## osmium ruthenium boride (OsRuB4) (Pmm2)
rev-vdW-DF2 results
density of states N(E) averaged over approximately EF ± 0.2 eV: 0.215 states/eV per atom

## cadmium copper oxide (CdCuO2) (P4mm), on the lattice of CdSnO2
PBE+D3(BJ) results
remark: doubtful
density of states N(E) averaged over approximately EF ± 0.2 eV: 0.259 states/eV per atom

## Rh-Cu-Al compound RhCuAl4 (Cmmm)
DFT-PBE results
density of states N(E) averaged over approximately EF ± 0.2 eV: 0.412 states/eV per atom

## TaWCN (R3m)
r²SCAN+rVV10 results
density of states N(E) averaged over approximately EF ± 0.2 eV: 0.297 states/eV per atom
mean Fermi speed: 7.082 10⁵ m/s

## B2 AuZn (Pm-3m), +1.5% shear strain between [001] and [110]
AM05 results
density of states N(E) averaged over approximately EF ± 0.2 eV: 0.242 states/eV per atom
mean Fermi speed: 15.07 10⁵ m/s

## HfZn2 (Fd-3m), on the lattice of HfW2
PW91 results
density of states N(E) averaged over approximately EF ± 0.2 eV: 1.183 states/eV per atom

## rhenium molybdenum oxide (ReMoO6) (P4/mmm), on the lattice of CrMoO6
DFT-PBE results
density of states N(E) averaged over approximately EF ± 0.2 eV: 0.151 states/eV per atom

## hafnium molybdenum selenide (HfMoSe4), sheet
DFT-PBEsol results
density of states N(E) averaged over approximately EF ± 0.2 eV: 0.529 states/eV per atom

## manganese ruthenium indium carbide (Mn3Ru3In2C2) (P4mm)
RPBE results
density of states N(E) averaged over approximately EF ± 0.2 eV: 0.591 states/eV per atom
DOS spin polarization near EF: -25.70 %
maximum local spin moment: 2.639 μB

## MnFe2Si (Fm-3m), -2.4% uniaxial strain along [111]
DFT-PBEsol results
density of states N(E) averaged over approximately EF ± 0.2 eV: 0.989 states/eV per atom
mean Fermi speed: 1.315 10⁵ m/s
DOS spin polarization near EF: 97.99 %
maximum local spin moment: 2.355 μB
strain energy Es: 9.236 meV/atom
axial stress under uniaxial loading (tensile positive): -11.96 GPa

## fcc Rh
AM05 results
density of states N(E) averaged over approximately EF ± 0.2 eV: 1.277 states/eV per atom
mean Fermi speed: 6.212 10⁵ m/s

## strontium hafnium niobium oxide (Sr2HfNbO6) (P4/mmm)
DFT (r2SCAN) results
density of states N(E) averaged over approximately EF ± 0.2 eV: 0.283 states/eV per atom

## palladium nickel germanide (PdNi3Ge4) (Pm), +3% uniaxial strain along [010], other dimensions held
DFT-PBE results
density of states N(E) averaged over approximately EF ± 0.2 eV: 0.353 states/eV per atom
strain energy Es: 6.655 meV/atom
axial stress under uniaxial loading (tensile positive): 4.848 GPa

## Hf-Zr-Ni-Al compound HfZr2Ni3Al3 (Amm2), +2.25% biaxial strain in the (001) plane
DFT-PBEsol results
density of states N(E) averaged over approximately EF ± 0.2 eV: 0.511 states/eV per atom
strain energy Es: 11.54 meV/atom
average in-plane stress (σxx + σyy)/2 (tensile > 0): 5.028 GPa

## magnesium gadolinium germanide (MgGd2Ge2) (P4/mbm), +0.75% uniaxial strain along [001]
DFT-PBE results
density of states N(E) averaged over approximately EF ± 0.2 eV: 0.346 states/eV per atom
DOS spin polarization near EF: -5.43 %
maximum local spin moment: 6.813 μB
strain energy Es: 0.385 meV/atom
axial stress under uniaxial loading (tensile positive): 0.713 GPa

## titanium nickel silicide (Ti3NiSi4) (Pm), +0.75% uniaxial strain along [001]
DFT-PBEsol results
density of states N(E) averaged over approximately EF ± 0.2 eV: 0.582 states/eV per atom

## ZrMoSi2 (R-3m)
DFT-PBE results
density of states N(E) averaged over approximately EF ± 0.2 eV: 0.656 states/eV per atom
mean Fermi speed: 3.237 10⁵ m/s
G_VRH: 43.14 GPa
Hill Young's modulus EH: 117.4 GPa
c11: 206.4 GPa
c12: 94.55 GPa

## TaC (P63/mmc)
DFT-PBE results
density of states N(E) averaged over approximately EF ± 0.2 eV: 0.417 states/eV per atom
mean Fermi speed: 6.534 10⁵ m/s

## Ni-Cu-Al compound NiCuAl2 (Cm), on the lattice of AgCuAl2
WC results
density of states N(E) averaged over approximately EF ± 0.2 eV: 0.344 states/eV per atom
mean Fermi speed: 6.596 10⁵ m/s

## hafnium zirconium nickel silicide (HfZrNi2Si4) (Pm), +1.5% biaxial strain in the (001) plane, other dimensions held
DFT (LDA) results
density of states N(E) averaged over approximately EF ± 0.2 eV: 0.301 states/eV per atom

## titanium niobium vanadium nitride (TiNbV2N4) (P3m1), -3% biaxial strain in the (0001) plane
DFT-PBE results
density of states N(E) averaged over approximately EF ± 0.2 eV: 0.494 states/eV per atom
strain energy Es: 37.29 meV/atom
average in-plane stress (σxx + σyy)/2 (tensile > 0): -19.17 GPa

## titanium sulfide (TiS2) (P42/nmc), at 8 GPa
DFT-PBEsol results
remark: doubtful
density of states N(E) averaged over approximately EF ± 0.2 eV: 0.108 states/eV per atom

## SiPb (Pm-3m)
SCAN results
density of states N(E) averaged over approximately EF ± 0.2 eV: 0.569 states/eV per atom

## SnSi4C3Ge2 (R3m)
DFT (LDA) results
density of states N(E) averaged over approximately EF ± 0.2 eV: 0.227 states/eV per atom